DFT results

VCr3Ru4 [Im-3m]
functional: GGA-PBEsol
formation energy: 0.11 eV atom⁻¹